Calculated properties

Compound  Space group  System  Theory  Remark  Result
Ti2YScO6  P3m1  -  SevenNet-l3i5 (machine-learned potential)  -  lowest Γ-point phonon frequency excluding acoustic modes (imaginary reported as negative) 74.73 cm⁻¹
PbSrSn2O6  P4/mmm  -  PBEsol  -  modulus of rigidity (Hill average) 89.86 GPa; polycrystalline Young's modulus (Hill) 227.0 GPa; elastic constant C11 299.2 GPa; elastic constant C12 90.08 GPa; elastic constant C13 89.70 GPa
Na3CoP2O8  C2/c  -  r2SCAN  -  magnetic moment per atom 0.3 μ_B/atom
MnFe2Si  R-3m  -1% biaxial strain in the (11-20) plane  CHGNet 0.3.0 (machine-learned potential)  -  strain energy Es 1.583 meV atom⁻¹; mean in-plane stress σ∥ (positive = tensile) -2.362 GPa
SiGe  P-3m1  -  PET-MAD-S 1.6 (machine-learned potential)  -  lowest Γ-point phonon frequency excluding acoustic modes (imaginary reported as negative) 94.50 cm⁻¹
Ge5C  I-4m2  -  PBEsol  -  ρ 5.489 g cm⁻³; average nearest-neighbor distance ⟨dNN⟩ 2.270 Å; a-axis length 3.748 Å; c-axis length 16.16 Å; avg. NN distance at the C site (4 neighbors) 2.146 Å
Hf4CN3  Pm-3m  +1% biaxial strain in the (001) plane  PBEsol  -  calculated energy gap 0.0 eV
In2GaAs2Sb  I4mm  -  r2SCAN+SOC  doubtful  near-Fermi-level density of states (DOS, window half-width ≈ 0.2 eV) 0.527 states/eV per atom